Calculated properties

A Si atom (bonded to 3 O at 1.62 to 1.66 Å and 1 Si at 2.50 Å; 1.5 Å from the defect's centre; 2.6 Å into the amorphous SiO2 from the interface) at an O vacancy (charge 0; 3.0 Å into the amorphous SiO2 from the interface) in a stack of amorphous SiO2 on amorphous InGaZnO4 was studied in r²SCAN ΔSCF on HSE06 geometries (remark: atoms' shifts narrowly missed their lab check; one small model of the interface; the frozen core made Si's shifts 12% too large in test molecules), where its Si 2p core-level shift relative to the same atom in the defect-free structure equals -0.78 eV.

Within PBEsol ΔSCF on r²SCAN geometries, interstitial C in 4H-silicon carbide (4H polytype, charge +2, on the C site with 4 Si at 1.89 Å, atom: Si with 4 C at 1.84 to 1.89 Å, 1.9 Å from the defect) (remark: such values missed their lab check; the frozen core may make Si's shifts 10 to 20% too large) is found to have a Si 2p XPS chemical shift vs. the equivalent site in the defect-free crystal of 1.19 eV and a Si 2p BE shift referenced to the mean over Si sites in the pristine host of 1.17 eV.

The Si-O pair (Si$_\text{Zr}$–O$_\text{i}$) in baddeleyite (zirconia) (charge -2, on the O site with 3 Zr at 2.05 to 2.16 Å, atom: Si with 4 O at 1.63 to 1.68 Å, part of the defect) was studied in HSE06 ΔSCF on r²SCAN geometries (remark: such values missed their lab check; the frozen core may make Si's shifts 10 to 20% too large), where its Si 2p XPS chemical shift vs. Si on the Zr site (q = 0) equals -0.53 eV.

An Au-for-Si substitution in quartz (silica) in P3$_2$21 (charge -3, atom: Si with 4 O at 1.60 to 1.66 Å and 1 Au at 2.55 Å, 2.6 Å from the defect) was studied in r²SCAN ΔSCF (remark: such values missed their lab check; the frozen core may make Si's shifts 10 to 20% too large), where its Si 2p core-level binding energy shift from the defect-free crystal equals -3.46 eV, its initial-state component of the silicon 2p XPS chemical shift, referenced to the defect-free host equals -3.10 eV and its ΔE$_B$(Si 2p) due to final-state effects (vs. the pristine host) equals -0.36 eV.